| Compound | Symmetry | Method | Remark | Result |
|---|---|---|---|---|
| CaFeO3 | Pnma | r2SCAN | the magnetic order is undecided | magnetization 0.86 T; absolute spin polarisation at the Fermi level 2 %; energy of the lowest non-ferromagnetic order relative to the ferromagnetic state 1 meV per magnetic atom |
| Sr3Eu3Mg2Si4O16 | No. 13 | r2SCAN | the magnetic order is undecided | magnetization 0.68 T |
| Ca8Cr3RhV4O24 | No. 2 | r2SCAN+U | - | magnetization 0.00 T; energy of the lowest non-ferromagnetic order relative to the ferromagnetic state -21 meV per magnetic atom |
| KTiAs | No. 129 | r2SCAN | - | magnetization 0.00 T; absolute spin polarisation at the Fermi level 0.00 % |